Computed values

Within r²SCAN, ErAu3 (Pmmn) is found to have an Er 5d contribution to N(E_F) in states per eV per Er atom of 0.54 and an Au 5d contribution to N(E_F) in states per eV per Au atom of 0.056.

K3InNp2S6 (C2/m) was studied in r²SCAN+rVV10, where its local magnetic moment on In equals 0.04 Bohr magnetons and its local magnetic moment on Np equals 3.63 Bohr magnetons.